In-Ga-Zn oxide (amorphous, 3:2:1 metal atomic ratio), Ga atom (bonded to 4 O; 3.05 Å from the defect) at an O vacancy holding two H (charge 0; as two H on metals; the missing O was bonded to 2 In, 1 Ga and 1 Zn; nearest metals Zn at 1.9 Å, Ga at 2.1 Å, In at 2.5 Å, In at 3.1 Å and In at 3.6 Å)
functional: HSE06 on r2SCAN geometries
remark: such values missed their lab check; a learned potential made the glass; the sign means little, as η is near 1
C_Q(⁷¹Ga): -17.4 MHz

LiNbO3-type LiTaO3, Ge-for-Ta substitution
functional: r2SCAN with HSE06 band edges
remark: a further charge may be stable; this method missed its lab check
highest stable charge q: 3 e

methylated a-SiO2 (SiOCH model) with 2.8 Si-CH3 and 1.4 OH per nm², reaction [C2H3O2]* + Ru(EtCp)(NC4H4) → EtCp* + [C2H3O2]Ru(NC4H4) (Ru(EtCp)(NC4H4) = (ethylcyclopentadienyl)(pyrrolyl)ruthenium) at a full inhibitor layer of acetic acid (bound by AcOH + OH* → C2H3O2* + H2O; 0.7 per nm²), 1.45 nm² cell, gas at 10 Pa
functional: transition-state theory on HSE06-D3(BJ)//r2SCAN+rVV10
remark: not checked against measurements; a higher saddle may lie on the way; from a constrained structure, not a true saddle; one patch of a glass that a learned potential made; the constraint may raise the top; the slab may have a lower form; with estimated vibrations
log k (base 10, k in s⁻¹) for the surface reaction from the adsorbed state at 250 °C: -26.5

bare Cu(100) surface, ordered monolayer of the phosphonic acid C18H39O3P (R-PO(OH)2 → RPO3* + H2, R = octadecyl), 3.94 molecules per nm², 1 per cell
functional: optB88-vdW on rev-vdW-DF2 geometries
remark: this kind of calculation missed its lab check; such changes were mostly too negative; noisy by about 0.05 eV
work-function modification Δϕ due to the coating: -0.02 eV

initially adsorbate-free anatase TiO2(101) with 3.4 × 10¹⁴ O atoms/cm² replaced, 2 Cl for each O, 1.16 nm² cell
functional: r2SCAN+rVV10
avg. Bader partial charge, added Cl on 2 Ti: -0.58 e
d(Cl-Ti), mean for added Cl bonded to 2 Ti: 2.433 Å

monoclinic InGaZnO4 [P2/m], In vacancy, Ga and Zn ordered in rows, charge 0, spin 1/2, on the In site with 6 O at a mean 2.19 Å, about C1 symmetry, nucleus: Ga with 4 O at 1.80 to 1.97 Å, 2.31 Å from the atom with the most spin
functional: r2SCAN on HSE06 geometries
remark: the state is in doubt
⁶⁹Ga quadrupole coupling constant: 32.5 MHz
Voronoi atomic spin population ρ: -0.002 electrons

elementary step 1,3-cyclohexadiene* → cyclo[CH2CHCHCHCHCH]* + H* over Ru(0001), chd: 1,3-cyclohexadiene
functional: rev-vdW-DF2
remark: this method missed its lab check
activation energy from the adsorbed reactant: 0.02 eV
Ea,app (from the gas-phase reactant): -2.46 eV

clean W(110) surface, bis(ethylcyclopentadienyl)ruthenium adsorbed on a full inhibitor layer of ethanol (bound by EtOH → C2H5O* + ½ H2; 6.7 per nm²), less one molecule per cell,, 1.48 nm² cell, gas at 10 Pa
functional: transition-state theory on r2SCAN+rVV10
remark: not checked against measurements; the reference layer relaxed to a lower form; with estimated vibrations
log10 of the equilibrium fractional coverage by the intact molecule at 250 °C, ignoring reactions: -9.3

dissociative attachment of a free electron to TaO2Br (gas phase, products TaOBr⁻ and O)
functional: ωB97M-V//ωB97X-D3(BJ)
remark: not checked against measurements
thermodynamic threshold (T = 0 K): 4.95 eV

the reaction H2O* → OH* + H* on Co/Si-terminated CoSi(100)
functional: RPBE//rev-vdW-DF2
activation energy from the adsorbed reactant: 0.93 eV
Ea,app (from the gas-phase reactant): 0.63 eV

gaseous ZrCl3I, name: trichloroiodozirconium
functional: binary-encounter-Bethe (BEB) theory on Hartree-Fock orbitals with an ωB97M-V threshold
remark: not checked against measurements; Hartree-Fock's electronic state may differ from DFT's
total electron impact ionisation cross-section at 12 eV: 0.724 Å²
total electron impact ionisation cross-section at 15 eV: 2.78 Å²
total electron impact ionisation cross-section at 20 eV: 7.43 Å²
total electron impact ionisation cross-section at 30 eV: 12.9 Å²
total electron impact ionisation cross-section at 50 eV: 16.9 Å²
total electron impact ionisation cross-section at 70 eV: 17.4 Å²

interstitial B at the L1_2 Al3Sc Σ5 (210)[001] symmetric tilt grain boundary, 2.68 solute atoms per nm²
functional: r2SCAN + Landauer transport
remark: this method missed its lab check on pure metals' clean boundaries; the solute changed the boundary's structure; may not be converged
RA_doped − RA_clean: 0.44 fΩ m²
ASR (area-specific resistance): 1.97 fΩ m²
electron reflection coefficient R (mean): 53.2 %
areal Landauer conductance: 0.2696 ×10¹⁵ S/m²

transition state of the gas-phase ligand exchange TaCl5 + SiH3N(CH3)2 → Ta(N(CH3)2)Cl4 + SiH3Cl, singlet path
functional: ωB97X-D3(BJ)
length of the breaking Ta–Cl bond: 2.60 Å
Ta-Cl Mayer bond order (breaking bond): 0.47
length of the breaking Si–N bond: 2.26 Å
Si-N Mayer bond order (breaking bond): 0.38
Ta-N distance (forming bond): 2.11 Å
Mayer bond order of the incipient Ta···N bond: 0.76

aqueous cleavage of the Sb-O bond of Sb(OH)2-OSb(OH)2 (a cluster model of the native oxide of a III-V compound of Sb) by HCl, 3 further explicit waters, etchant at 1 mol/L, its parts already together, associative path
functional: ωB97M-V/SMD//B3LYP-D4
remark: this method missed its lab check
gas-phase ΔEel part of the activation Gibbs energy at 25 °C: 7.3 kJ/mol
continuum solvation contribution to ΔG‡ at 25 °C: 24.8 kJ/mol
ZPE contribution to ΔG‡ at 25 °C: -8.8 kJ/mol
finite-temperature enthalpy correction to the Gibbs free energy barrier (without ZPVE) at 25 °C: -4.5 kJ/mol
entropy term (-TΔS) of the free energy barrier at 25 °C: 8.9 kJ/mol

ZrCp(NMe2)3 adsorbed on hydroxylated wurtzite ZnO(10-10), with 3.0 terminal OH, 3.0 bridging OH and 3.0 H2O per nm², coverage 0.75 per nm², intact
functional: HSE06-D3//r2SCAN+rVV10
remark: not checked against measurements; at best metastable, as a reacted form is lower in r2SCAN+rVV10
adsorption energy (negative if bound): -1.03 eV

Ti(HBr)N adsorbate on the N/Ti-terminated TiN(100) facet
functional: rev-vdW-DF2
remark: some starts fell apart, so it may be short-lived
closest Ti(ads)–N(surf) contact: 1.93 Å
nearest-neighbour distance from adsorbate Ti to surface Ti: 2.74 Å
closest N(ads)–Ti(surf) contact: 1.88 Å
d(Ti–Br) in the adsorbate: 2.67 Å
d(Br–H) in the adsorbate: 1.51 Å
d(Ti–N) in the adsorbate: 1.75 Å

β-Si3N4(0001) with 6.0 NH2 and 6.0 NH per nm², band of the antisymmetric deformation of CH3 bonded to N (mixed with the umbrella of CH3 bonded to N; 8 modes per cell) at the reacting site after the step N-H* + SiMe2(NMe2)2 → N-SiMe(NMe2)2* + CH4, 1.5 nm² cell
functional: r2SCAN+rVV10
remark: such values missed their lab check in r2SCAN+rVV10; the product may have lower forms
harmonic wavenumber of the lowest mode in the band: 1455 cm⁻¹
harmonic wavenumber of the highest mode in the band: 1513 cm⁻¹
harmonic vibrational frequency for an electric field normal to the surface: 1502 cm⁻¹
band position (harmonic, electric vector parallel to the surface): 1483 cm⁻¹

gas-phase electron-impact dissociative ionization e + CH3Cl → CH2Cl⁺ + H + 2e
functional: r2SCAN-D4//ωB97X-D3(BJ)
thermodynamic threshold (T = 0 K): 12.91 eV

W(110)/a-Al2O3/W(110), Al atom (bonded to 2 O at 1.80 to 1.85 Å, 3 W at 2.61 to 3.24 Å and 1 Al at 2.81 Å; 2.1 Å into the amorphous Al2O3 from the electrode's outer plane) in a stack
functional: PBEsol ΔSCF on r2SCAN geometries
remark: atoms' shifts narrowly missed their lab check; one small model of the interface; the stack has a lower, rebuilt form; the shift's zero is unsure by a few tenths of an eV; the frozen core made Al's shifts 12% off in test molecules
Al 2p core-electron binding energy shift (ΔCEBE), zeroed at the mean for amorphous Al2O3 lying 3 to 5.5 Å from the metal: -2.03 eV
initial-state term of ΔEB(Al 2p) relative to the mean EB at 3–5.5 Å from the metal in the a-Al2O3: -0.86 eV
final-state term of ΔEB(Al 2p) relative to the mean line 3–5.5 Å from the metal in a-Al2O3: -1.17 eV

In-Ga-Zn oxide (amorphous, 2:3:1 metal atomic ratio), O atom (bonded to 2 In, 1 Ga and 1 Zn; 3.27 Å from the defect) at an O vacancy (charge 0; the missing O was bonded to 1 In, 1 Ga and 1 Zn; nearest metals Ga at 1.4 Å, Zn at 2.0 Å, In at 2.0 Å, In at 3.3 Å and Zn at 3.4 Å)
functional: LAK on r2SCAN geometries
remark: such values missed their lab check; a learned potential made the glass
¹⁷O C_Q: -3.10 MHz

AlB2-type HfB2 [P6/mmm]
functional: rev-vdW-DF2
minimum B-B distance: 1.811 Å
minimum B-Hf distance: 2.511 Å
minimum Hf-Hf distance: 3.136 Å

gas-phase dissociation ZnEt(tBu)⁻ → ZnEt⁻ + tBu
functional: ωB97M-V//ωB97X-D3(BJ)
remark: not checked against measurements; the ion is at best metastable
dissociation energy D_0: 1.35 eV

a-HfO2 with an OH site density of 6.7 sites/nm², reaction O-H* + HfCp2Me2 → O-Hf(C5H5)2Me* + CH4 (HfCp2Me2 = bis(cyclopentadienyl)dimethylhafnium) at a full inhibitor layer of bis(dimethylamino)dimethylsilane (bound by SiMe2(NMe2)2 + H* → SiC4H12N* + C2H7N; 1.7 per nm²), less one molecule per cell,, 1.19 nm² cell, gas at 10 Pa
functional: transition-state theory on ωB97M-V//r2SCAN+rVV10
remark: not checked against measurements; one patch of a glass that a learned potential made; with estimated vibrations
Arrhenius activation energy of the reaction from the adsorbed state at 250 °C: 1.15 eV
log k (base 10, k in s⁻¹) for the surface reaction from the adsorbed state at 250 °C: -0.3
base-10 logarithm of the reverse rate coefficient in s⁻¹ at 250 °C: -12.9
Arrhenius activation energy for product desorption into the gas phase at 250 °C: 0.16 eV
log10(k_des/s⁻¹) of the gaseous product at 250 °C: 11.4
log10 of the probability of reaction per gas-surface collision at 250 °C: -6.6

amorphous Si2N2O with 1.7 NH2, 3.4 OH and 3.4 NH per nm², etch step (*NH)2(*O)Si(OH) + HCl(g) → (*NH)(*O)SiCl(OH) + *NH2 (HCl breaking the Si-N back bond), at the Si that starts bonded to O at 1.62, O at 1.66, N at 1.70 and N at 1.73 Å, whose 1.73 Å bond breaks, 1.18 nm² cell
functional: transition-state theory on r2SCAN+rVV10
remark: this method missed its lab check on barriers; a higher saddle may lie on the way; its edge-sharing tetrahedra may be unusually reactive; one patch of a glass that a learned potential made; one site of one small amorphous model; the saddle covers only a later part of the step; the surface is metastable, as it has a lower form
base-10 logarithm of the reaction rate in s⁻¹ per unoccupied site, starting from the gaseous reactant at 1 Torr and 250 °C: 0.3
base-10 logarithm of the reaction rate in s⁻¹ per unoccupied site, starting from the gaseous reactant at 1 Torr and 600 °C: 1.1